Simulation summary

OH-terminated a-Al2O3, reconstructed, then dosed with HCl at 3.6 nm⁻², recoil ejection of Cl from the surface, kick along the outward normal to the Cl atom, which has no covalent bonds to the surface and is outermost, 1.11 nm² cell at 0 K, one trajectory after a recoil of 6.957 eV / r²SCAN molecular dynamics (remark: a learned potential made the glass) / magnetic moment within the Cl's atomic spheres (at 8.68 fs) 0.00 μB / magnetic moment within the Cl's atomic spheres (at 17.68 fs) 0.00 μB / magnetic moment within the Cl's atomic spheres (at 26.68 fs) 0.00 μB / magnetic moment within the Cl's atomic spheres (at 35.68 fs) 0.00 μB / magnetic moment within the Cl's atomic spheres (at 46.18 fs) 0.00 μB / magnetic moment within the Cl's atomic spheres (at 56.68 fs) 0.00 μB